Simulation summary

When an O atom (bonded to 1 In and 2 Ga; 3.08 Å from the defect) at an O vacancy holding one H (charge -1; as H on metal; the missing O was bonded to 2 In and 2 Zn; nearest metals Zn at 1.8 Å, In at 2.1 Å, Zn at 2.1 Å, In at 2.4 Å and Ga at 3.3 Å) in InGaZnO4 quenched into the amorphous state at 270 K ps⁻¹ is calculated with DFT (r2SCAN) (remark: not checked against measurements; a learned potential made the glass; it may ionize in a larger cell; metals trap two of the electrons, and in HSE06 such forms are almost never as stable as charge +1; without the cell's charged background, about 0.2 eV higher per unit of positive charge; with the core hole its sign may differ), the initial-state O 1s binding-energy shift (relative to its element's mean in the defect-free film) is -0.16 eV and the initial-state O 1s binding-energy shift (relative to the same atom without the defect) is 0.07 eV.